bare α-Al2O3(0001), surface Al atom (bonded to 3 O, and to N of the adsorbate; 0.5 Å above the adsorbate-free surface's top heavy atom) beside the adsorbed product of the step SiH3* → SiH2* + H* (earlier: SiH3(NiPr2) dissociates at its bond to NiPr2), coverage 0.73 per nm²; r²SCAN ΔSCF on r²SCAN+rVV10 geometries (remark: its lab check passed, but had no case like this; its calibration, in a metal, may not carry over; the product may have lower forms); Al 2p3/2 core-level binding energy (CLBE, from the surface's pre-adsorption vacuum level, aligned to one measured peak) 78.35 eV
(2×1)-reconstructed Si0.5Ge0.5(100) surface with each dimer atom terminated by one chlorine atom, etch step (*Ge)(*Si)SiCl2 + HCl(g) → (*Ge)SiCl3 + *SiH (HCl breaking the Si-Si back bond; once the site has reacted with 1 HCl), cell area 1.22 nm²; HSE06-D3(BJ)//r²SCAN+rVV10 (remark: r2SCAN+rVV10 missed its lab check on barriers; includes the strain of a crowded layer; one random arrangement of the alloy; other bonds change too); barrier height ΔE‡ above the adsorbed pre-reaction complex 1.83 eV; transition-state energy relative to the separated reactants 1.65 eV; activation energy of the reverse reaction 2.29 eV; overall activation energy (maximum energy increase from any state to any subsequent state) 1.83 eV
reaction RhCl3(g) + SiH3N(CH3)2(g) → Rh(N(CH3)2)Cl2(g) + SiH3Cl(g) (ligand exchange); ωB97M-V//ωB97X-D3(BJ) (remark: not checked against measurements; a ground state's spin is unsure); ΔH‡(298 K) relative to separated reactants on the triplet surface -61.8 kJ/mol
substitutional N on the O site near the a-SiO2/a-InGaZnO4 interface, model 2, a-InGaZnO4 side of interface 1, d = 1.5 Å; HISS (remark: one site in one model; includes a wider rearrangement of the stack; an unsure charge correction; the same calculation in HSE06 missed its lab check); +5/+1 trap level above the valence band edge of amorphous InGaZnO4 2.40 eV
anatase TiO2, nickel replacing titanium (Ni_{Ti}), total magnetization (μB): 1 for q = +1, 0 for q = 0; DFT-r2SCAN (remark: the same atoms are lower as another defect; the host also self-traps holes; such energies were too low in their lab check); optical ionization energy (vertical) for hole detrapping from charge +1 1.26 eV
Ge(100)-(2×1), with one H on each dimer atom, etch step (*Ge)Ge(OH)3 + HF(g) → *GeH + GeF(OH)3(g) (HF breaking the last Ge-Ge back bond; once the site has reacted with 2 H2O), 1.28 nm² cell; r²SCAN+rVV10 (remark: its k-points omit Γ, so the gap may be too wide); vacuum-referenced highest occupied eigenvalue of the slab prior to the step -4.89 eV; slab conduction band minimum (CBM) including surface states, relative to vacuum, before reaction -3.40 eV
individual Co adatom on Ru(0001) in the presence of 0.25 ML of coadsorbed N; DFT-PBEsol (remark: the added element's arrangement is assumed); shortest distance to an Ru atom at the transition state of the lowest-barrier hop 2.33 Å; perpendicular height at the transition state for the most favourable hop, referenced to the clean surface's highest atom 0.74 Å; q_Bader at the saddle point of the easiest hop 0.33 e; size of the adatom's Hirshfeld spin moment at the activated state of the easiest hop 1.79 μB
P21/c monoclinic phase of Hf0.5Zr0.5O2 with Mg dopants at 6.25% of cation sites and charge-neutralizing O vacancies at 3.12% of sites, film constrained in plane to the (111) net of the polar phase, biaxially strained by -2%, own lowest-energy orientation, alloy modeled by one Hf15Zr15Mg2O62 SQS; DFT-r2SCAN (remark: not checked against measurements; the monoclinic phase is strongly distorted); relative energy (polar Pca2_1 film = 0) -12.8 meV per formula unit
isolated Pt adatom on Al(110); transition-state theory on RPBE with r²SCAN+rVV10's prefactor (remark: the same calculation in r2SCAN+rVV10 missed its lab check on barriers; the adatom is metastable, as it's lower once it enters or rearranges the surface; the prefactor is assumed, and may be tenfold off); adatom-surface atom exchange rate per path at 25 °C 2000 s⁻¹; adatom-surface atom exchange rate per path at 100 °C 130000 s⁻¹; adatom-surface atom exchange rate per path at 250 °C 1.5e+07 s⁻¹; adatom-surface atom exchange rate per path at 400 °C 2.1e+08 s⁻¹
Pd in place of one W atom 1.2 Å below the Si-terminated tetragonal WSi2(112) surface; rev-vdW-DF2; Pd z-coordinate relative to the top atoms of the clean slab (positive towards vacuum) -1.36 Å; Pd off-centering distance 0.16 Å; nearest-neighbor Pd–Si distance 2.52 Å; Bader effective charge of Pd -0.71 e; Δr_max (host atoms) 0.26 Å
wurtzite AlN (space group P63mc), Ga on Al's site next to a vacancy of N, charge +2, spin 1/2, about Cs symmetry, nucleus: Al with 3 N at 1.82 Å, 3.63 Å from the atom with the most spin; DFT-HSE06 (remark: the isotropic part lacks core polarization); smallest-magnitude principal value of the ²⁷Al hyperfine tensor -2.84 MHz; ²⁷Al principal hyperfine constant Aii (middle in magnitude) -9.39 MHz; largest-magnitude principal component of A(²⁷Al) -9.39 MHz
amorphous gallium zinc oxide with an atomic Ga:Zn ratio of 5:1, O atom (bonded to 3 Ga; 3.77 Å from the defect) at an O vacancy holding one H (charge +1; as H on metal; the missing O was bonded to 2 Ga and 1 Zn; nearest metals Ga at 2.0 Å, Ga at 2.0 Å, Zn at 2.6 Å, Ga at 3.1 Å and Ga at 3.3 Å); DFT-r2SCAN (remark: not checked against measurements; a learned potential made the glass; without the cell's charged background, about 0.2 eV higher per unit of positive charge; with the core hole its sign may differ); initial-state O 1s core-level binding energy shift relative to the O average in the defect-free film 0.60 eV; initial-state ΔBE(O 1s) vs. the same atom without the defect 0.01 eV
c-In2O3, pair made of gallium replacing indium and magnesium replacing indium (Ga_{In}–Mg_{In}), charge 0, spin 1/2, on the In site with 6 O at a mean 2.18 Å and the In site with 6 O at a mean 2.19 Å, about C1 symmetry, nucleus: Ga with 6 O at 2.00 to 2.15 Å, part of the defect, 2.15 Å from the atom with the most spin; DFT-HSE06 (remark: a lower, rearranged state exists); CQ(⁶⁹Ga) 14.2 MHz; electric field gradient asymmetry parameter 0.49; Voronoi spin population of the atom -0.007 electrons; s-projected spin magnetization within the atom's PAW sphere -0.003 electrons; p-projected spin magnetization within the atom's PAW sphere -0.005 electrons; integrated d spin density inside the atomic PAW sphere -0.001 electrons
interstitial Ag impurity in carbon-doped silicon oxide (SiCOH) with 2 CH3 per 3 Si, charge -1 e, most stable site in each amorphous cell, cell-averaged; DFT-r2SCAN (remark: this method missed its lab check; the glass is a bond-switching model); NN distance around Ag 1.65 Å
the reaction HCOOH* → HCO* + OH* on Rh(111) precovered with 3.0 PF3 per nm², 1.01 nm² cell; harmonic transition-state theory on r²SCAN+rVV10//rev-vdW-DF2 (remark: the same calculation in rev-vdW-DF2 missed its lab check on clean surfaces' barriers; the barrier may be too high, as the path starts above the reactants' lowest state; the slab's lower magnetic state isn't used); log10(k1/s⁻¹), forward step, T = 200 °C 7.1; log10(k1/s⁻¹), forward step, T = 300 °C 8.0; log10(k1/s⁻¹), forward step, T = 400 °C 8.6; log10 of the reverse reaction rate per site in s⁻¹ at unit coverages and 300 °C 6.4
amorphous indium gallium zinc oxide with an atomic ratio of In:Ga:Zn = 4:1:1, In atom (neighbours O at 2.07, 2.08, 2.15 and 2.18 Å; nearest metal In at 3.16 Å; 1.89 Å from the defect) with the most spin in its sphere at an O vacancy with one H 4.0 Å away (charge 0; as H on metal; the missing O was bonded to 3 In and 1 Ga; the metals nearest to the vacant site are In at 1.8 Å, In at 1.9 Å, In at 2.5 Å, In at 3.3 Å and In at 3.4 Å); HSE06 on r²SCAN geometries (remark: a learned potential made the glass; it may ionize in a larger cell; this form is never the stable one in HSE06); s-projected atomic spin population (PAW sphere) 0.066 electrons; p-projected spin density integrated over the atomic PAW sphere 0.049 electrons; d contribution to the atomic spin moment inside the PAW sphere 0.012 electrons